- Sn2Ag3Co3 (R3m), ferromagnetic (10-10) planes stacked antiferromagnetically: WC density of states within about 0.4 eV of the Fermi level 1.021 states/eV per atom, largest spin moment on one atom 1.526 μB